According to ωB97X-D3(BJ), gaseous CF3I⁻ (doublet, anion of: trifluoroiodomethane) has a C partial atomic charge (Hirshfeld) of 0.06 e, a Hirshfeld (stockholder) charge of each F atom of -0.14 e, an I partial atomic charge (Hirshfeld) of -0.62 e, a Hirshfeld spin population on the C atom of 0.47, a Hirshfeld spin population per F atom of 0.05 and a Hirshfeld spin population on the I atom of 0.37.
At the ωB97X-D3(BJ) level, gaseous CHF2 (name: difluoromethyl radical) shows a C partial atomic charge (Hirshfeld) of 0.09 e, a H partial atomic charge (Hirshfeld) of 0.07 e, a Hirshfeld (stockholder) charge of each F atom of -0.08 e, a Hirshfeld spin population on the C atom of 0.71, a Hirshfeld spin population on the H atom of 0.06 and a Hirshfeld spin population per F atom of 0.12.
At the ωB97X-D3(BJ) level, gaseous CBr2I2 (name: dibromodiiodomethane) shows a C partial atomic charge (Hirshfeld) of -0.09 e, a Hirshfeld (stockholder) charge of each Br atom of 0.00 e and a Hirshfeld (stockholder) charge of each I atom of 0.04 e.
At the ωB97X-D3(BJ) level, gaseous CF3 (name: trifluoromethyl radical) shows a C partial atomic charge (Hirshfeld) of 0.20 e, a Hirshfeld (stockholder) charge of each F atom of -0.07 e, a Hirshfeld spin population on the C atom of 0.68 and a Hirshfeld spin population per F atom of 0.11.